crystal, space group, system, theory, remark, result
AlGa3In2Zn2, "Immm, orthorhombic", -, SevenNet-l3i5 (machine-learned potential), -, lowest optical phonon frequency at Γ (imaginary shown as negative) -37.33 cm⁻¹
CoRhRu6Sc8, "Cmmm, orthorhombic", uniaxially strained by +4.5% along [010], r2SCAN, -, a 6.306 angstrom; cell parameter along the b axis 13.33 angstrom; length of lattice vector c 6.311 angstrom; density ρ 7.063 g/cc; average distance from each atom to its closest neighbor 2.777 angstrom; smallest first-neighbour distance of ruthenium 2.772 angstrom
C12H12Br12, "P-1, triclinic", -, r2SCAN+rVV10, doubtful, hole effective mass (harmonic mean over directions) 3.085 m_e
half-Heusler TiPtGe, F-43m, +1.5% uniaxial strain along [110], PET-MAD-S 1.6 (machine-learned potential), -, energy relative to the unstrained structure 2.160 meV/atom; uniaxial normal stress (compression negative) 2.726 GPa
CuGa4Ir3La2, "P-4m2, tetragonal", -, r2SCAN, -, a 4.246 angstrom; length of lattice vector c 10.45 angstrom; density ρ 10.55 g/cc; average distance from each atom to its closest neighbor 2.657 angstrom; smallest first-neighbour distance of lanthanum 3.237 angstrom; longest La bond length in the first coordination shell 3.368 angstrom
ilmenite-type GeO3Zn, "R-3, rhombohedral", shear strain of +1.5% between the [0001] and [1-100] directions, HSE06, -, average distance from each atom to its closest neighbor 1.894 angstrom; smallest first-neighbour distance of oxygen 1.866 angstrom; longest O bond length in the first coordination shell 2.010 angstrom
Rh7Ti, "Fm-3m, cubic", +2% biaxial strain parallel to (110), r2SCAN, -, density ρ 11.22 g/cc; average distance from each atom to its closest neighbor 2.664 angstrom; smallest first-neighbour distance of titanium 2.664 angstrom; longest Ti bond length in the first coordination shell 2.747 angstrom; out-of-plane strain normal to (110) -1.081 %
GeSi7, "R-3m, rhombohedral", -, vdW-DF2, doubtful: it includes the strain energy of another functional's geometry, enthalpy of formation 0.04 eV atom⁻¹
SnHgZn2Te2Se2, P1, -, PBEsol, -, average electron effective mass 0.43 m_e
C4H4N8, "P2_1/c, monoclinic", at a pressure of 2 GPa, HISS, -, average electron effective mass 1.35 m_e
Co2MgZr, "Fm-3m, cubic", -, r2SCAN, -, a 6.122 angstrom; density ρ 6.755 g/cc; average distance from each atom to its closest neighbor 2.651 angstrom; smallest first-neighbour distance of cobalt 2.651 angstrom; longest Co bond length in the first coordination shell 2.651 angstrom
Mo2S2Se4Ta, "P3m1, trigonal", -, rev-vdW-DF2, -, density of states within about 0.2 eV of the Fermi energy 0.315 states/eV per atom
HfSbV, "I4/mmm, tetragonal", -, PET-MAD-S 1.6 (machine-learned potential), -, Hill-averaged shear modulus GH 36.63 GPa; Hill-averaged Young's modulus 99.30 GPa; second-order elastic constant C11 126.7 GPa; second-order elastic constant C12 89.27 GPa; second-order elastic constant C13 104.8 GPa; second-order elastic constant C33 240.2 GPa
HfSe2Sn2Te6Ti, "P1, triclinic", -, HISS, -, calculated band gap Eg 0.00 eV
GaGe2Ir3, "P6/mmm, hexagonal", -, HSE06, -, density of states within about 0.2 eV of the Fermi energy 0.292 states/eV per atom
Cd6S4SeTe, "P3m1, trigonal", -, PET-OMat-S (machine-learned potential), -, K0 47 GPa
Hg2STe4Zn3, "R3m, rhombohedral", in the Cd3Hg2STe4 lattice, HISS, -, calculated band gap Eg 0.67 eV
CuMgS2, "P3m1, trigonal", -, LDA, -, density of states within about 0.2 eV of the Fermi energy 0.598 states/eV per atom; Fermi-surface average of vF 3.116 10⁵ m/s; Hill-averaged shear modulus GH 7.37 GPa; Hill-averaged Young's modulus 21.37 GPa; second-order elastic constant C11 89.61 GPa; second-order elastic constant C12 62.05 GPa
NaAgTlAlS4, I-4, -, HSEsol, -, calculated band gap Eg 2.12 eV
C6H5NO3, "P2_1/m, monoclinic", at a pressure of 4 GPa, rev-vdW-DF2, -, hole effective mass (harmonic mean over directions) 1.750 m_e
B2GeMn2, "Cmmm, orthorhombic", -, PBEsol, -, enthalpy of formation -0.22 eV atom⁻¹
Zr6CSn, R-3, -, PBEsol, -, lowest optical phonon frequency at Γ (imaginary shown as negative) 69.96 cm⁻¹
AlAs2Ga4P3, "Imm2, orthorhombic", -, PBEsol, -, average volume per atom 21.2 Å3/atom
C5CuN6ORu, "I4mm, tetragonal", -, r2SCAN, -, maximum local spin moment 0.705 Bohr magnetons; median energy of optical transitions 7.238 eV